Simulation summary

## ZnSb in Imm2
r2SCAN+rVV10 results
R(450 nm): 39 %
R(550 nm): 42 %
R(633 nm): 50 %
R(650 nm): 51 %

## Mg4KAs3 in R-3m, #166
HSE06 results
computed energy band gap: 1.6 eV